Calculated properties

HISS run on O vacancy with 2 added H atoms near the amorphous HfO₂/amorphous SiO₂ interface, 2.0 Å from interface 1 on the amorphous HfO₂ side (remark: one site in one model; the defect moves or rebonds away from this site; a lower structure may be missing; not checked against measurements) finished: binding energy of 2 H relative to free atoms (positive = bound), in charge state +2 before and after = 4.70 eV, E_b relative to 2 free H atoms (positive if bound), E_F at midgap of a-HfO₂ = 4.70 eV
HISS run on Ga vacancy with added 2 H near the interface of SiO2 on the polar faces of GaN, d = 3.3 Å into GaN, interface 1: Ga-polar GaN(0001)/SiO₂ (remark: one site in one model; not checked against measurements) finished: binding energy of 2 H relative to free atoms (positive = bound), in charge state 0 before and after = 9.55 eV, binding energy of 2 H relative to free atoms (positive = bound), in charge state -1 before and after = 9.80 eV, energy released on binding 2 free H atoms, E_F at mid-gap of GaN = 9.80 eV, E_bind (positive = bound) referenced to 2 H atoms in vacuum, E_F = E_C of GaN = 6.51 eV
HISS run on an O vacancy with added 2 H near the interface of HfO2 on Si(001), 2.7 Å into the amorphous HfO2 from interface 1, the upper (001) face of Si against HfO2 (remark: one site in one model; a nearby site is lower; a lower state of another sort isn't counted; a lower structure may be missing; the passivant doesn't stay bonded at the defect; not checked against measurements) finished: binding energy relative to 2 free H atoms (positive if bound), Fermi level at the VBM of Si = 5.35 eV
HISS run on O vacancy with 2 added H atoms near the amorphous SiO₂/amorphous InGaZnO₄ interface, 6.3 Å from interface 2 on the amorphous InGaZnO₄ side (remark: one site in one model; an unsure charge correction; a lower structure may be missing; includes a wider rearrangement of the stack; its depth differs with its charge; not checked against measurements) finished: binding energy of 2 H relative to free atoms (positive = bound), in charge state +2 before and after = 5.30 eV, E_b relative to 2 free H atoms (positive if bound), E_F at the CBM of a-InGaZnO₄ = 5.30 eV